{"compound": "ScO2", "space_group": "C2/m", "system": "+2.4% biaxial strain in the (001) plane, other dimensions held", "method": "HSE06", "theoretical energy band gap [eV]": 5.13}
{"compound": "PtSnTiSe6", "space_group": "P3m1, #156", "system": "+1% uniaxial strain along [1-100]", "method": "rev-vdW-DF2", "theoretical energy band gap [eV]": 0.00}
{"compound": "diphosphorus trisulfide", "space_group": "P2_1/m, #11", "method": "HSE06+D3(BJ)", "theoretical energy band gap [eV]": 0.30}
{"compound": "Sc4As3N", "space_group": "Pm-3m", "method": "HSE06", "theoretical energy band gap [eV]": 0.00}
{"compound": "SnCd2SiAs2Sb2", "space_group": "P1, #1", "method": "OFR2", "remark": "doubtful: the gap is so narrow that the bands may be crossed or inverted", "theoretical energy band gap [eV]": 0.05}
{"compound": "Ni2BaSi", "space_group": "R3m, #160", "method": "HISS", "theoretical energy band gap [eV]": 0.00}
{"compound": "NiCo3Ge3Si", "space_group": "R3", "system": "-0.8% biaxial strain in the (10-10) plane", "method": "HSE12s", "theoretical energy band gap [eV]": 0.00}
{"compound": "Bi3Tl3Te5Se", "space_group": "Cm, #8", "method": "HSE06", "theoretical energy band gap [eV]": 0.90}